Relaxed structures from a DFT study of the gas-phase abstraction W(CH3)6 + O → W(CH2)(CH3)5 + OH

They can include metastable forms and fragments. Learned potentials proposed many of the starting structures.

The reactants' complex (6 C, 18 H, 1 O and 1 W atoms, triplet), relaxed in ωB97X-D3(BJ):
26
pbc="F F F"
W 0.229 -0.152 0.128
C 0.143 -2.228 -0.346
H -0.251 -2.474 -1.342
H 1.184 -2.593 -0.282
H -0.449 -2.767 0.412
C -0.875 0.988 1.608
H -1.696 1.612 1.237
H -0.183 1.621 2.188
H -1.295 0.234 2.297
C 1.333 -0.499 1.917
H 1.871 0.417 2.214
H 2.087 -1.265 1.663
H 0.748 -0.857 2.776
C 1.992 0.152 -1.028
H 2.471 1.136 -0.921
H 2.707 -0.623 -0.697
H 1.778 -0.021 -2.095
C -1.829 -0.423 -0.509
H -2.496 0.441 -0.395
H -1.76 -0.677 -1.582
H -2.278 -1.286 0.008
C -0.19 1.703 -0.919
H 0.02 1.579 -1.994
H 0.535 2.435 -0.519
H -1.198 2.119 -0.798
O -2.598 1.427 -3.022
